| Compound | Symmetry | Functional | Field gradient Vzz (Pd) [×10²¹ V/m²] | Field gradient's asymmetry (Pd) | Quadrupole coupling size (Pd) [MHz] | Highest NQR line (Pd) [MHz] |
|---|---|---|---|---|---|---|
| PdPtZn | Cmmm | r2SCAN meta-GGA | 2.45 | 0.24 | 39.1 | 11.6 |